Computed values

PBEsol gives Pb at the Zn position in rhombohedral ZnInGaO₄ (space group R3m) (ordered cell, defect charge +2) (remark: its small supercell probably lowers the symmetry) an interatomic separation r(Pb-O) for the 2 O atoms closest to Pb of 2.08 angstrom, a radial force constant k_r between Pb and each of its 2 nearest O neighbours of 11.6 eV/Å², a lead–oxygen separation for the 3rd to 4th closest neighbouring oxygen atoms of 2.09 angstrom, a radial force constant per pair for the 3rd to 4th shortest Pb–O distances of 11.3 eV/Å², an interatomic distance r(Pb–O) to the 5th closest O atom of 2.35 angstrom and a bond-stretching force constant k between Pb and its 5th closest O atom of 1.9 eV/Å².